Simulation summary

## clean Pt(111), reaction pyridine → C5H4N* + H* (by C-H scission), in-plane cell area 1.07 nm²
optB88-vdW//r2SCAN+rVV10 results
remark: not checked against measurements; its electronic state is in doubt
reaction energy (from the separated reactants to the adsorbed products): -1.62 eV

## reaction Rh(Cp)* + O* → Rh(cyclo[CCHCHCHCH])* + OH* on Rh(211)
rev-vdW-DF2 results
remark: this method puts whole depositions too far uphill
reaction energy (each species adsorbed separately): 0.05 eV

## reaction Mo((CH3)3CN)2(NH2)* → Mo((CH3)3CNH)((CH3)3CN)(NH)* on Mo/N-terminated β-Mo2N(001)
r2SCAN+rVV10//rev-vdW-DF2 results
remark: this method puts whole depositions too far uphill; the program warned about an electronic state
reaction energy (each species adsorbed separately): 0.26 eV

## dissociation of adsorbed cyclo[C(CH₂CH₃)(SiH₂)CHCHCHCH] into adsorbed EtCp and SiH₂ on the Si-terminated IrSi(011) surface (lattice parameters b < a < c)
optB88-vdW//rev-vdW-DF2 results
remark: not checked against measurements
reaction energy (each species adsorbed separately): 0.00 eV

## hydroxylated hexagonal La2O3(0001), with 10.0 OH per nm², etch step *La + *OH + HBr(g) → *La-Br + H2O(g) (HBr turning OH into H2O), 1.20 nm² slab cell
HSE06-D3(BJ)//r2SCAN+rVV10 results
remark: not checked against measurements; the surface has many forms, and lower ones may exist; the surface is metastable, as it has a lower form
reaction energy (from the separated reactants to the separated products): -1.51 eV
reaction energy (from the separated reactants to the separated products, at the best site found): -1.74 eV
reaction energy (from the separated reactants to the adsorbed products, before desorption): -1.87 eV

## Ta(NH)Cl₄*-to-Ta(HCl)NCl₃* step on an ε-TaN(101̄1) slab terminated by N atoms
RPBE//rev-vdW-DF2 results
remark: this method puts whole depositions too far uphill; a bond is so stretched that an adsorbate may be little more than its pieces
reaction energy (each species adsorbed separately): 0.94 eV

## the reaction Hf(CH3NCH2)* → Hf* + CH3NCH2* on Hf/N-terminated HfN(100)
rev-vdW-DF2 results
remark: this method puts whole depositions too far uphill; the program warned about an electronic state
reaction energy (each species adsorbed separately): 1.23 eV

## the reaction CH2C(C)C(CH2)O* → CH2CO* + CH2CC* on Ru(10-11)
optB88-vdW//rev-vdW-DF2 results
remark: not checked against measurements
reaction energy (each species adsorbed separately): -0.24 eV

## reaction Al(CH2CHCH2)(N(CH3)2)* → Al(N(CH3)2)* + CH2CHCH2* on Al/Ni-terminated NiAl(110)
optB88-vdW//rev-vdW-DF2 results
remark: this method puts whole depositions too far uphill
reaction energy (each species adsorbed separately): 0.68 eV

## otherwise H-covered Si(110), reaction Cl* + H* → HCl(g) (recombinative desorption) at two bonded surface atoms (Si-Cl and Si-H), 1.25 nm² cell
HSE06-D3(BJ)//r2SCAN+rVV10 results
remark: not checked against measurements
reaction energy (to the separated products): 3.06 eV
reaction energy (to the adsorbed products, before desorption): 2.72 eV
desorption energy of the gaseous product: 0.33 eV

## a-SiOC (9 at.% C, H-free, Si₄₂C₁₀O₆₄ supercell), reaction Si-O + H2 → Si-H + H-O of one molecule with one Si-O bond, scission of a representative 1.61 Å bond, with 4 O around the attacked silicon and 2 Si subtending 129° at the leaving oxygen
r2SCAN+rVV10 results
remark: this method missed its lab check on reaction energies; the glass is a bond-switching model; the attacked bond doesn't fully break
reaction energy (from the free gas and the empty glass, negative if favourable): 1.47 eV

## the reaction Rh(acac)* + H* → Rh* + Hacac* on Si-terminated MnP-type RhSi(011) (axes b < a < c), Hacac: acetylacetone (enol), acac: acetylacetonate
optB88-vdW//rev-vdW-DF2 results
remark: this method puts whole depositions too far uphill
reaction energy (each species adsorbed separately): 1.30 eV